orthorhombic WIrP in No. 62, 193Ir Mössbauer resonance | r²SCAN | isomer shift against Ir metal (Ir) -0.29 mm/s
Ni3RhIr2 in Fddd, 193Ir Mössbauer spectrum | r²SCAN | isomer shift against Ir metal (Ir) 0.89 mm/s
hexagonal Ir₆Ga₃Sn₂B₂ in No. 189, 193Ir Mössbauer resonance | r²SCAN | isomer shift against Ir metal (Ir) -0.30 mm/s
triclinic IrAg₂Sn₈ in No. 2, 193Ir Mössbauer resonance | r²SCAN | isomer shift against Ir metal (Ir) -0.68 mm/s
IrPd5Al6 in Immm, 193Ir Mössbauer spectrum | r²SCAN | isomer shift against Ir metal (Ir) -0.05 mm/s
La5Ir2Sn in I4/mcm, 193Ir Mössbauer spectrum | r²SCAN | isomer shift against Ir metal (Ir) 2.60 mm/s
orthorhombic Ca₄IrGa₃ in No. 25, 193Ir Mössbauer resonance | r²SCAN | isomer shift against Ir metal (Ir) 1.51 mm/s
hexagonal Ta₂V₃Ir in No. 194, 193Ir Mössbauer resonance | r²SCAN | isomer shift against Ir metal (Ir) 2.15 mm/s
tetragonal Zr₂IrAu in No. 123, 193Ir Mössbauer resonance | r²SCAN | isomer shift against Ir metal (Ir) 1.30 mm/s
orthorhombic Y₄IrCu₃ in No. 25, 193Ir Mössbauer resonance | r²SCAN | isomer shift against Ir metal (Ir) 2.20 mm/s
monoclinic Ca₃Ir₂B in No. 15, 193Ir Mössbauer resonance | r²SCAN | isomer shift against Ir metal (Ir) 2.15 mm/s
monoclinic Sr₆IrZn in No. 12, 193Ir Mössbauer resonance | r²SCAN+rVV10 | isomer shift against Ir metal (Ir) 2.99 mm/s
cubic RbCaIrH₆ in No. 216, 193Ir Mössbauer resonance | r²SCAN | isomer shift against Ir metal (Ir) 0.36 mm/s | quadrupole splitting (Ir) 0.00 mm/s
ScIrZnGa in F-43m, 193Ir Mössbauer spectrum | r²SCAN | isomer shift against Ir metal (Ir) -0.22 mm/s | quadrupole splitting (Ir) 0.00 mm/s
tetragonal MnNi₂Ir in No. 123, 193Ir Mössbauer resonance | r²SCAN | isomer shift against Ir metal (Ir) 0.85 mm/s
hexagonal Sc₃Co₂IrSn₃ in No. 189, 193Ir Mössbauer resonance | r²SCAN | isomer shift against Ir metal (Ir) 0.31 mm/s
orthorhombic Fe₅Ni₆Ir in No. 71, 193Ir Mössbauer resonance | r²SCAN | isomer shift against Ir metal (Ir) 0.85 mm/s
rhombohedral YCoIr₂Ga₄ in No. 166, 193Ir Mössbauer resonance | r²SCAN | isomer shift against Ir metal (Ir) -0.04 mm/s
tetragonal Sc₄RuIr in No. 123, 193Ir Mössbauer resonance | r²SCAN | isomer shift against Ir metal (Ir) 1.80 mm/s
cubic RuIrGaAl in No. 216, 193Ir Mössbauer resonance | r²SCAN | isomer shift against Ir metal (Ir) -0.61 mm/s | quadrupole splitting (Ir) 0.00 mm/s
CoRuIr in Imm2, 193Ir Mössbauer spectrum | r²SCAN | isomer shift against Ir metal (Ir) 1.06 mm/s
monoclinic NiIrTe₄ in No. 10, 193Ir Mössbauer resonance | r²SCAN+rVV10 | isomer shift against Ir metal (Ir) -0.52 mm/s
tetragonal MgTi₂Ir₂ in No. 127, 193Ir Mössbauer resonance | r²SCAN | isomer shift against Ir metal (Ir) 1.68 mm/s
monoclinic Ca₂Ir₂Ge₂B in No. 12, 193Ir Mössbauer resonance | r²SCAN | isomer shift against Ir metal (Ir) 0.72 mm/s
LaIrP2 in R-3m, 193Ir Mössbauer spectrum | r²SCAN | isomer shift against Ir metal (Ir) -0.26 mm/s
tetragonal RhIrAl₂ in No. 123, 193Ir Mössbauer resonance | r²SCAN | isomer shift against Ir metal (Ir) -0.44 mm/s
rhombohedral Sr₃EuIrO₆ in No. 167, 193Ir Mössbauer resonance | r²SCAN | isomer shift against Ir metal (Ir) -1.53 mm/s
monoclinic Na₂Hg₂IrO₆ in No. 12, 193Ir Mössbauer resonance | r²SCAN | isomer shift against Ir metal (Ir) 0.70 mm/s
orthorhombic CaIrGaAl in No. 36, 193Ir Mössbauer resonance | r²SCAN | isomer shift against Ir metal (Ir) 1.09 mm/s
Fe2IrPt2 in Immm, 193Ir Mössbauer spectrum | r²SCAN | isomer shift against Ir metal (Ir) 0.31 mm/s
cubic IrPdAl₂ in No. 225, 193Ir Mössbauer resonance | r²SCAN | isomer shift against Ir metal (Ir) 0.30 mm/s | quadrupole splitting (Ir) 0.00 mm/s
Sc6IrSb2 in P-62m, 193Ir Mössbauer spectrum | r²SCAN | isomer shift against Ir metal (Ir) 2.49 mm/s